DFT results

We ran r²SCAN ΔSCF on r²SCAN+rVV10 geometries on a C atom (bonded to H and 2 C, and to 2 Ru of the surface) of intact adsorbed (benzene)(1,3-cyclohexadiene)ruthenium on pristine Ru(0001) (coverage 0.99 per nm²) (remark: not checked against measurements; partly dissociated, with a bond stretched by over 18%) and found that its core-level C 1s binding-energy shift (relative to C bonded to H, 2 C and Ru in gaseous Ru(C6H6)(chd), a mean over 6 such atoms, after adding the adsorbate-free surface's work function) is -0.73 eV, its initial-state part of the C 1s shift (relative to C bonded to H, 2 C and Ru in gaseous Ru(C6H6)(chd), a mean over 6 such atoms, after adding the adsorbate-free surface's work function) is 1.78 eV and its final-state (screening) part of the C 1s shift (relative to C bonded to H, 2 C and Ru in gaseous Ru(C6H6)(chd), a mean over 6 such atoms, after adding the adsorbate-free surface's work function) is -2.51 eV.
When a C atom (bonded to 3 H and C; 3.3 Å above the adsorbate-free surface's top heavy atom) of intact adsorbed acetylacetone (enol) on hydroxyl-covered α-Al₂O₃(11̄02) bearing 4.1 bridging and 4.1 terminal OH per nm² (coverage 0.82 per nm²) is calculated with PBEsol ΔSCF on r²SCAN+rVV10 geometries (remark: not checked against measurements; at best metastable, as a reacted form is lower), the C 1s XPS chemical shift vs. C bonded to 3 H and one C (1.50 Å bond to its heavy neighbor) in gaseous acetylacetone is -0.04 eV.
When a C atom (in C9H24HfN3; bonded to 3 H and N; one of 3 alike) of the adsorbed product of the step Hf(NEtMe)4 → Hf(NEtMe)3* + NEtMe* on bare wurtzite ZnO(101̄0) surface (coverage 0.75 per nm²) is calculated with PBEsol ΔSCF on r²SCAN+rVV10 geometries (remark: not checked against measurements; the product may have lower forms), the C 1s binding-energy shift relative to gas-phase Hf(NEtMe)4 (C bonded to 3 H and N), averaged over 4 atoms of this kind is -0.08 eV.
We ran r²SCAN ΔSCF on r²SCAN+rVV10 geometries on a C atom (bonded to 2 H and 2 C; one of 2 alike) of intact adsorbed butanal on hydroxylated monoclinic HfO₂(1̄11) surface (2.3 terminal OH/nm², 2.3 bridging OH/nm²) (coverage 0.76 per nm²) (remark: not checked against measurements; a bond of the surface opens) and found that its core-level C 1s binding-energy shift (relative to C bonded to 2 H and 2 C in gaseous butanal, a mean over 2 such atoms) is -1.32 eV, its initial-state part of the C 1s shift (relative to C bonded to 2 H and 2 C in gaseous butanal, a mean over 2 such atoms) is -0.28 eV and its final-state (screening) part of the C 1s shift (relative to C bonded to 2 H and 2 C in gaseous butanal, a mean over 2 such atoms) is -1.04 eV.
We ran PBEsol ΔSCF on r²SCAN+rVV10 geometries on a C atom (bonded to 3 H and Al; one of 3 alike) of intact adsorbed AlMe3 on a-Si₃N₄ carrying 4.3 F and 4.3 NH per square nanometre (coverage 0.86 per nm²) (remark: not checked against measurements; one small patch, and a learned potential made the glass; the surface is metastable, as it has a lower form) and found that its shift in C 1s binding energy from that of C bonded to 3 H and Al in gaseous trimethylaluminum (TMA) is -1.97 eV.
When a C atom (bonded to 3 H and C; one of 2 alike) of intact adsorbed AlMe2(OiPr) on TiN(111), with a full layer of NH in the places of the next N (coverage 1.08 per nm²) is calculated with PBEsol ΔSCF on r²SCAN+rVV10 geometries (remark: not checked against measurements; an idealized termination; the hole is probably overscreened in this small cell), the core-level C 1s binding-energy shift (relative to C bonded to 3 H and C in gaseous AlMe2(OiPr), after adding the adsorbate-free surface's work function) is -2.26 eV.
We ran r²SCAN ΔSCF on r²SCAN+rVV10 geometries on a C atom (bonded to 3 H and C; one of 8 alike) of intact adsorbed Hf(OiPr)4 on amorphous SiO₂ with 4.1 OH groups/nm² (coverage 0.34 per nm²) (remark: not checked against measurements; one small patch, and a learned potential made the glass; the surface is metastable, as it has a lower form; at best metastable, as a reacted form is lower) and found that its core-level C 1s binding-energy shift (relative to C bonded to 3 H and C in gaseous Hf(OiPr)4) is -0.21 eV, its initial-state part of the C 1s shift (relative to C bonded to 3 H and C in gaseous Hf(OiPr)4) is 0.26 eV and its final-state (screening) part of the C 1s shift (relative to C bonded to 3 H and C in gaseous Hf(OiPr)4) is -0.47 eV.
When a C atom (bonded to 2 H, C and I) of intact adsorbed EtI on bare Co(0001) (coverage 1.19 per nm²) is calculated with r²SCAN ΔSCF on r²SCAN+rVV10 geometries (remark: not checked against measurements; at best metastable, as a reacted form is lower), the core-level C 1s binding-energy shift (relative to C bonded to 2 H, C and I in gaseous EtI, after adding the adsorbate-free surface's work function) is -2.54 eV, the initial-state part of the C 1s shift (relative to C bonded to 2 H, C and I in gaseous EtI, after adding the adsorbate-free surface's work function) is 1.05 eV and the final-state (screening) part of the C 1s shift (relative to C bonded to 2 H, C and I in gaseous EtI, after adding the adsorbate-free surface's work function) is -3.59 eV.
We ran RPBE ΔSCF on r²SCAN+rVV10 geometries on a C atom (bonded to 3 H and C; one of 4 alike) of intact adsorbed Si(OEt)4 on bare C54-TiSi2(001) (coverage 0.64 per nm²) (remark: not checked against measurements; the thin slab distorts; the surface is metastable, as it has a lower form) and found that its core-level C 1s binding-energy shift (relative to C bonded to 3 H and C in gaseous Si(OEt)4, after adding the adsorbate-free surface's work function) is -1.53 eV.
We ran HSE06 ΔSCF on r²SCAN+rVV10 geometries on a C atom (in C9H24N3Zr; bonded to 3 H and N; one of 3 alike) of the adsorbed product of the step O-H* + Zr(NEtMe)4 → O-Zr(NEtMe)3* + HNEtMe on hydroxylated m-ZrO₂(1̄11) at a bridging OH coverage of 4.5 nm⁻² (coverage 0.75 per nm²) (remark: not checked against measurements; the product may have lower forms) and found that its ΔEB(C 1s) referenced to the mean of 4 C atoms bonded to 3 H and N in gas-phase TEMAZ is -0.83 eV.
When a C atom (in C11H10Co2O5; bonded to 2 C and 2 Co) of the adsorbed product of the step CCTBA → CO* + C11H10Co2O5* (CCTBA dissociates at its Co-C bond) on bare Al(111) (coverage 0.91 per nm²) is calculated with RPBE ΔSCF on r²SCAN+rVV10 geometries (remark: not checked against measurements; the product may have lower forms; a charge-transfer final state, so the main line may lie higher), the core-level C 1s binding-energy shift (relative to C bonded to 2 C and 2 Co in gaseous CCTBA, after adding the adsorbate-free surface's work function) is -2.01 eV.
When a C atom (in C5H4; bonded to H and 2 C, and to W of the surface; one of 2 alike) of the adsorbed product of the step C5H5* → C5H4* + H* (earlier: Cp is adsorbed alone) on pristine W(110) (coverage 0.88 per nm²) is calculated with RPBE ΔSCF on r²SCAN+rVV10 geometries (remark: not checked against measurements; the product may have lower forms), the core-level C 1s binding-energy shift (relative to C bonded to H and 2 C in gaseous CpH, C-C 1.35 to 1.46 Å, after adding the adsorbate-free surface's work function) is -0.85 eV.
When a C atom (bonded to 3 H and N; one of 8 alike) of intact adsorbed Zr(NMe2)4 on pristine Cu(111) (coverage 0.67 per nm²) is calculated with PBEsol ΔSCF on r²SCAN+rVV10 geometries (remark: not checked against measurements), the core-level C 1s binding-energy shift (relative to C bonded to 3 H and N in gaseous Zr(NMe2)4, a mean over 8 such atoms, after adding the adsorbate-free surface's work function) is -0.48 eV.
We ran HSE06 ΔSCF on r²SCAN+rVV10 geometries on a C atom (in C8H19N2Ta; bonded to 3 H and C; one of 5 alike) of the adsorbed product of the step O-H* + O-Ta(NtBu)(NEt2)2* → (O)2Ta(NtBu)(NEt2)* + HNEt2 (earlier: Ta(NtBu)(NEt2)3 binds at O-H and loses NEt2 as HNEt2) on amorphous InGaZnO₄ with 6.9 OH groups/nm² (coverage 0.86 per nm²) (remark: not checked against measurements; one small patch, and a learned potential made the glass; the surface is metastable, as it has a lower form; the product may have lower forms) and found that its core-level C 1s binding-energy shift (relative to C bonded to 3 H and C in gaseous Ta(NtBu)(NEt2)3, C-C 1.53 Å) is -0.78 eV.
When a C atom (bonded to 1 H at 1.11 Å and 3 Si at 1.88 to 1.91 Å; bonded to the added H; 0.6 Å into the 4H-SiC from the interface at the Si face (0001) of 4H-SiC) at Al on Si's site with added H (charge 0; 1.5 Å into the 4H-SiC from the interface at the Si face (0001) of 4H-SiC) in a stack of nitrogen-containing SiO₂ on the ±(0001) surfaces of 4H-SiC is calculated with HSE06 ΔSCF (remark: atoms' shifts narrowly missed their lab check; one small model of the interface), the C 1s core-level shift relative to the mean binding energy inside defect-free 4H-SiC is 0.68 eV.
We ran all-electron r²SCAN ΔSCF on r²SCAN+rVV10 geometries on a C atom (bonded to H, 2 C and Co; one of 5 alike) of gaseous dicarbonyl(cyclopentadienyl)cobalt (CoCp(CO)2) (isolated molecule) and found that its C 1s CLS relative to C coordinated to 4 H in an isolated CH₄ molecule is 0.03 eV.
When a C atom (bonded to 3 H and C; one of 2 alike) of intact adsorbed ZnEt2 on clean, distorted cubic TaN(100) surface (coverage 0.65 per nm²) is calculated with r²SCAN ΔSCF on r²SCAN+rVV10 geometries (remark: not checked against measurements; the thin slab distorts; the surface is metastable, as it has a lower form; the slab is probably too thin, so it may be 0.4 eV off), the C 1s core-level shift vs. C bonded to 3 H and C in gaseous DEZ (adsorbate-free surface work function added) is -1.52 eV, the initial-state part of the C 1s shift (relative to C bonded to 3 H and C in gaseous ZnEt2, after adding the adsorbate-free surface's work function) is 0.70 eV and the final-state (screening) part of the C 1s shift (relative to C bonded to 3 H and C in gaseous ZnEt2, after adding the adsorbate-free surface's work function) is -2.22 eV.
We ran r²SCAN ΔSCF on r²SCAN+rVV10 geometries on a C atom (bonded to 2 C and Co, and to Ir of the surface) of intact adsorbed dicobalt hexacarbonyl tert-butylacetylene on bare Ir(111) (coverage 0.63 per nm²) (remark: not checked against measurements; partly dissociated, with a bond stretched by over 18%; at best metastable, as a reacted form is lower) and found that its core-level C 1s binding-energy shift (relative to C bonded to 2 C and 2 Co in gaseous CCTBA, after adding the adsorbate-free surface's work function) is -1.14 eV, its initial-state part of the C 1s shift (relative to C bonded to 2 C and 2 Co in gaseous CCTBA, after adding the adsorbate-free surface's work function) is 1.24 eV and its final-state (screening) part of the C 1s shift (relative to C bonded to 2 C and 2 Co in gaseous CCTBA, after adding the adsorbate-free surface's work function) is -2.38 eV.
We ran r²SCAN ΔSCF on r²SCAN+rVV10 geometries on a C atom (in C5H3F6O2; bonded to 3 F and C; one of 2 alike) of reacted hexafluoroacetylacetone (enol) (turned into C5H3F6O2 (with H from the slab, on Si)) on hydrogen-passivated Si(110) surface with one H per outermost Si atom (coverage 0.80 per nm²) (remark: not checked against measurements; other products may be lower) and found that its C 1s core-level shift relative to C bonded to 3 F and C in gas-phase Hhfac, averaged over 2 such atoms is -1.96 eV, its initial-state part of the C 1s shift (relative to C bonded to 3 F and C in gaseous Hhfac, a mean over 2 such atoms) is -0.64 eV and its final-state (screening) part of the C 1s shift (relative to C bonded to 3 F and C in gaseous Hhfac, a mean over 2 such atoms) is -1.32 eV.
We ran PBEsol ΔSCF on r²SCAN+rVV10 geometries on a C atom (in CH3; bonded to 3 H, and to Au of the surface) of the adsorbed product of the step AlMe3 → AlMe2* + Me* on pristine Au(111) (coverage 0.86 per nm²) (remark: not checked against measurements; the real surface's full reconstruction is left out; the product may have lower forms) and found that its vacuum-referenced C 1s BE shift (adsorbate-free substrate's work function added) from the vapor-phase AlMe3 value for C with bonds to 3 H and Al is -1.37 eV.
When a C atom (bonded to 2 N and C) of gaseous N,N'-dimethylacetamidine (HMe-amd) (isolated molecule) is calculated with all-electron r²SCAN ΔSCF on r²SCAN+rVV10 geometries, the C 1s CLS relative to C coordinated to 4 H in an isolated CH₄ molecule is 1.20 eV.
We ran PBEsol ΔSCF on r²SCAN+rVV10 geometries on a C atom (in C2H6N; bonded to 3 H and N; one of 2 alike) of the adsorbed product of the step Ta(NMe2)5 → Ta(NMe2)4* + NMe2* on TiO₂(101) (anatase, clean surface) (coverage 0.86 per nm²) (remark: not checked against measurements; the product may have lower forms) and found that its ΔEB(C 1s) relative to C bonded to 3 H and N in the free Ta(NMe2)5 molecule is -0.04 eV.
When a C atom (in C2H6N; bonded to 3 H and N; one of 2 alike) of reacted Hf(NMe2)4 (split into C6H18HfN3 (on Mo and O) and C2H6N (on Mo)) on O-covered Mo(110) (0.50 ML, threefold sites, 2×1) (coverage 0.89 per nm²) is calculated with PBEsol ΔSCF on r²SCAN+rVV10 geometries (remark: not checked against measurements; other products may be lower), the core-level C 1s binding-energy shift (relative to C bonded to 3 H and N in gaseous Hf(NMe2)4, a mean over 8 such atoms, after adding the adsorbate-free surface's work function) is -0.57 eV.
When a C atom (bonded to H and 2 C, and to 2 Ta of the surface; one of 5 alike) of intact adsorbed aniline on pristine Ta(110) (coverage 0.81 per nm²) is calculated with RPBE ΔSCF on r²SCAN+rVV10 geometries (remark: not checked against measurements), the core-level C 1s binding-energy shift (relative to C bonded to H and 2 C in gaseous aniline, a mean over 5 such atoms, after adding the adsorbate-free surface's work function) is -0.01 eV.
We ran PBEsol ΔSCF on r²SCAN+rVV10 geometries on a C atom (bonded to O, and to Ga of the surface) of intact adsorbed CO on bare In0.5Ga0.5As(110) (coverage 0.69 per nm²) (remark: not checked against measurements; the alloy is an ordered stand-in; less sure, as electrons probably drifted into a level that the hole pulls down) and found that its C 1s core-level shift (CLS) from the line of C bound to O in gas-phase CO is -4.47 eV.
We ran RPBE ΔSCF on r²SCAN+rVV10 geometries on a C atom (bonded to 3 H and C; C-C 1.49 Å) of intact adsorbed acetylacetone (enol) on pristine Pt(111) (coverage 0.94 per nm²) (remark: not checked against measurements) and found that its core-level C 1s binding-energy shift (relative to C bonded to 3 H and C in gaseous Hacac, 1.49 Å from its heavy neighbour, after adding the adsorbate-free surface's work function) is -1.05 eV.
We ran PBEsol ΔSCF on r²SCAN+rVV10 geometries on a C atom (in C8H24N4Ta; bonded to 3 H and N; one of 8 alike) of the adsorbed product of the step Ta(NMe2)5 → Ta(NMe2)4* + NMe2* on p(2×2) asymmetric-dimer reconstruction of clean Ge(100) (coverage 0.78 per nm²) (remark: not checked against measurements; the product may have lower forms) and found that its ΔEB(C 1s) relative to C bonded to 3 H and N in the free Ta(NMe2)5 molecule is 0.01 eV.
When a C atom (in C4H9O; bonded to O and 3 C) of reacted tBuOH (split into C4H9O (on Si) and H (on Ge)) on Si₀.₅Ge₀.₅(100)-(2×1) with the dangling bond of every dimer atom saturated by one H (coverage 0.82 per nm²) is calculated with HSE06 ΔSCF on r²SCAN+rVV10 geometries (remark: not checked against measurements; one random arrangement of the alloy; other products may be lower), the core-level C 1s binding-energy shift (relative to C bonded to O and 3 C in gaseous tBuOH) is -0.87 eV.